Calculated properties

clean Cu(111), HfCl4 adsorbed on a full inhibitor layer of butylsilane (bound by SiH3(nBu) → SiC4H11* + ½ H2; 6.1 per nm²), in-plane cell area 1.48 nm²
functional: optB88-vdW//r²SCAN+rVV10
remark: not checked against measurements
molecular adsorption energy (negative if bound): -0.45 eV

bare (100) face of TiN, reaction CH3O3S* → CH3O2S* + O* at a full inhibitor layer of methanesulfonic acid (bound by MeSO3H → CH3SO3* + ½ H2; 5.6 per nm²), in-plane cell area 1.78 nm²
functional: RPBE//r²SCAN+rVV10
remark: r2SCAN+rVV10 missed its lab check on layers' densities and losses; the products may lie far above their lowest places
reaction energy (to the adsorbed products): 1.48 eV

methylated amorphous SiO2 (a model of SiOCH), with 2.8 Si-CH3 and 1.4 OH per nm², carrying the product of Mo(CO)6 → Mo(CO)5* + CO, reaction Mo(CO)5* + H2 → Mo(CO)4(H2)* + CO, in-plane cell area 1.45 nm²
functional: rev-vdW-DF2//r²SCAN+rVV10
remark: not checked against measurements; one patch of a glass that a learned potential made; the slab may have a lower form
reaction energy (from the separated reactants to the adsorbed products): 1.00 eV
reaction energy (from the separated reactants to the separated products): 1.22 eV
desorption energy of the gaseous product: 0.22 eV

amorphous HfO2 with 6.7 OH per 100 Å² of surface, ZrCl4 adsorbed on a full inhibitor layer of aniline (bound by aniline + OH* → C6H6N* + H2O; 4.2 per nm²), less one molecule per cell,, at a gas pressure of 10 Pa, in a 1.19 nm² simulation cell
functional: transition-state theory on ωB97M-V//r²SCAN+rVV10
remark: not checked against measurements; one patch of a glass that a learned potential made; with estimated vibrations
log10 of the equilibrium fractional coverage by the intact molecule, ignoring reactions (250 °C): 0.0

clean Ru(0001), reaction Si(NCO)4 → Si(NCO)3* + NCO* at a full inhibitor layer of (dimethylamino)trimethylsilane (bound by SiMe3(NMe2) → SiC5H14N* + ½ H2; 1.9 per nm²), less one molecule per cell,, in-plane cell area 1.57 nm²
functional: optB88-vdW//r²SCAN+rVV10
remark: not checked against measurements; an unconfirmed saddle
transition-state energy (relative to the separated reactants): -1.79 eV
activation barrier (from the adsorbed state): 1.52 eV
shift of the transition-state energy by the inhibitor (inhibited less uninhibited surface, each at its best site): -0.56 eV

clean W(110), reaction [C5H7O2]* + MoOCl4 → Cl* + [C5H7O2]MoOCl3* at a full inhibitor layer of acetylacetone (enol) (bound by Hacac → C5H7O2* + ½ H2; 2.7 per nm²), at a gas pressure of 10 Pa, in a 1.48 nm² simulation cell
functional: transition-state theory on optB88-vdW//r²SCAN+rVV10
remark: not checked against measurements; each molecule is taken to wait as the bound ion; from a constrained structure, not a true saddle; other bonds change too; the top may be a constrained point on the way into the layer; with estimated vibrations
log10 of the reverse rate constant in s⁻¹ (400 °C): 10.0